Calculated properties

CaScSb (I4/mmm, no. 139), neutral V_Sc, pure-element reservoirs, 30-atom supercell; r2SCAN; E_form: 0.54 eV
CaMg8Rh4 (C2/m), neutral Rh interstitial, 26-atom cell, from the pure elements; HSE06 (remark: doubtful: it includes the strain energy of another functional's geometry); E_form: -0.31 eV
InGaAlP3 (P21, no. 4), neutral V_P (next to 1 Al, 2 Ga and 1 In), pure-element reservoirs, 24-atom supercell; r2SCAN; E_form: 3.45 eV
Ti5Pt4Pd (P4/mmm, no. 123), neutral V_Ti (site 2 of 3), pure-element reservoirs, 40-atom supercell; r2SCAN; E_form: 2.26 eV
CdZn3Se4 (Pmm2), neutral Se vacancy (next to 1 Cd and 3 Zn), 32-atom cell, from the pure elements; r2SCAN+rVV10; E_form: 3.44 eV
LaIr2GeSi (I4mm), neutral Ir-on-Si antisite, 25-atom cell, from the pure elements; HSE06 (remark: doubtful: it includes the strain energy of another functional's geometry); E_form: 2.16 eV
ordered Sn0.25Si0.25Ge0.5 (P1, no. 1), neutral Si_Ge (site 6 of 8), pure-element reservoirs, 32-atom supercell; PET-OMat-S (machine-learned potential); E_form: 0.11 eV
MgZn5S3Te3 (P3m1, no. 156), neutral V_Zn (site 4 of 5), pure-element reservoirs, 36-atom supercell; PET-OMat-S (machine-learned potential); E_form: 1.95 eV